Computed values

compound  space group  system  functional  result
tetragonal PdNi$_{2}$Si$_{6}$  I4/mmm  -  r2SCAN meta-GGA  density 5.173 g/cm³; mean distance to the nearest neighbour 2.359 Å; lattice constant a 3.820 Å; lattice constant c 17.26 Å; mean distance from the Pd site to its 8 nearest neighbours 2.495 Å
rhombohedral PbLaPSe  R3m  -  DFT (PBEsol)  elastic Debye temperature 230.9 K
tetragonal NiIn$_{4}$Ag  P4/mmm  +1.5% biaxial strain in the (001) plane  DFT (PBEsol)  volume 20.4 Å³ per atom
tetragonal rutile VO$_{2}$  -  +3.6% shear strain between [110] and [001]  DFT-LDA  net magnetic moment 0.32 μB per atom